Computed values

Compound & Theory & Adsorption energy of H [eV] \\
\hline
M-type hexaferrite SrFe12O19 (10-10) & r2SCAN+U & -1.95 \\